Computed values

orthorhombic BaCl2 [Pnma], (100) surface
functional: r2SCAN
surface energy per unit area: 0.31 J/m²

GdZnGe (11-28) [P63/mmc]
functional: r2SCAN
surface energy per unit area: 1.28 J/m²

LiMnH3 (110) [Pmmn]
functional: r2SCAN
surface energy per unit area: 0.56 J/m²

Ti3IrN (130) [Cmcm]
functional: PBEsol
surface energy per unit area: 2.22 J/m²

Sc2Ni2Sn (201) [P4/mbm], without spin polarization
functional: r2SCAN
surface energy per unit area: 1.34 J/m²

ThFeCo4 [P-6m2], (11-20) surface
functional: r2SCAN
surface energy per unit area: 1.86 J/m²

Ti3NbIn2N2 (10-10) [P3m1]
functional: r2SCAN
surface energy per unit area: 1.53 J/m²

Sc6Co2Ge [Immm], (101) surface, no spin
functional: r2SCAN
surface energy per unit area: 1.42 J/m²

Hg3Te2Cl2 [I213], (100) surface
functional: r2SCAN+rVV10
surface energy per unit area: 0.42 J/m²

HfTiRu2 [P4/mmm], (103) surface
functional: r2SCAN
surface energy per unit area: 2.82 J/m²

ErMg3Ni8 (11-26) [R3m], without spin polarization
functional: r2SCAN
surface energy per unit area: 1.84 J/m²

monoclinic Ba2BiTaO6 (001)
functional: r2SCAN
surface energy per unit area: 0.73 J/m²